## Ag2CrGaO4 (C2/m)
PBEsol results
formation energy: -1.35 eV/atom

## Ti3Co2Cu2 (I4/mmm, tetragonal)
WC results
remark: doubtful: it includes the strain energy of another functional's geometry
formation energy: -0.15 eV/atom

## NbMo2Pt2Ga6 (Cm, monoclinic)
optB88-vdW results
remark: doubtful: it includes the strain energy of another functional's geometry
formation energy: -0.16 eV/atom

## InSbSeTe2 (R3m, rhombohedral)
LDA results
formation energy: -0.24 eV/atom

## Rb2Li2ZrTe4 (C222, orthorhombic)
PBEsol results
formation energy: -0.99 eV/atom

## Ni2CuIn2 (P-3m1, trigonal)
r²SCAN results
formation energy: -0.07 eV/atom

## CsNa2PO4 (I-42m, tetragonal)
RPA@r2SCAN results
remark: doubtful: it includes the strain energy of another functional's geometry
formation energy: -2.38 eV/atom

## FeBiO4 (I41md, tetragonal)
TPSS results
remark: doubtful: it includes the strain energy of another functional's geometry
formation energy: -1.05 eV/atom

## Na2UO3 (C2/m)
PBEsol results
formation energy: -2.34 eV/atom

## ordered Ag4Al1.5Ga1.5 (Pm, monoclinic), Pm order with 29% unlike pairs
rMS-RPBEl results
remark: doubtful: it includes the strain energy of another functional's geometry
formation energy: -0.06 eV/atom

## HfWV2Si4 (Pmm2)
optB88-vdW results
remark: doubtful: it includes the strain energy of another functional's geometry
formation energy: -0.13 eV/atom

## NaZnCdInS4 (P1, triclinic), P1 order with 80% unlike pairs
MACE-MPA-0 (machine-learned potential) results
formation energy: -0.74 eV/atom

## Sb2Ga2S3Te3 (R3m, rhombohedral)
PET-MAD-S 1.6 (machine-learned potential) results
remark: doubtful: it includes the strain energy of another functional's geometry
formation energy: -0.28 eV/atom

## CdGeIn2O5 (P3m1, trigonal)
r2SCAN+rVV10 results
formation energy: -1.37 eV/atom

## Ru3Ga2B2 (Cmmm, orthorhombic)
r²SCAN results
formation energy: -0.24 eV/atom

## DyRu2Si2 (I4/mmm, tetragonal)
r²SCAN results
formation energy: -0.93 eV/atom